| Compound | System | Method | Ni–O(carboxy) bond length, shortest [Å] | Longest Ni–O coordination bond length to a carboxyl donor atom [Å] | r(Ni-OH) [Å] | Length of the shortest Ni–OH₂ bond [Å] | Ni–H2O bond length (max) [Å] |
|---|---|---|---|---|---|---|---|
| aqueous [Ni(C2O4)(OH)(H2O)3]⁻ | octahedral, triplet, ligand bound by 2 carboxyl O; ligand, in any protonation state: oxalate | B3LYP-D4/C-PCM with no outer waters | 2.061 | 2.066 | 1.985 | 2.147 | 2.160 |